Simulation summary

Formula	Space group	Method	Remark	E − EZB [meV/atom]
wurtzite ZnSe	-	GGA-PBEsol	-	4.45
SiGe	P-6m2	LAK	-	7.15
tetragonal InP	P42/mnm	revTPSS	doubtful: it includes the strain energy of another functional's geometry	60.77
2H-GaP	-	MS-B86bl	-	8.00
rock salt AlAs	-	PET-MAD-S 1.6 (machine-learned potential)	-	351.6
SC16 GaAs	-	GFN1-xTB (tight binding)	-	95.34
wurtzite BeO	-	RPA@r²SCAN	-	-6.33
BP	R-3m	HSE	doubtful: it includes the strain energy of another functional's geometry	110.0
tetragonal AlSb	P42/mnm	r²SCAN+D3(BJ)	doubtful: it includes the strain energy of another functional's geometry	86.48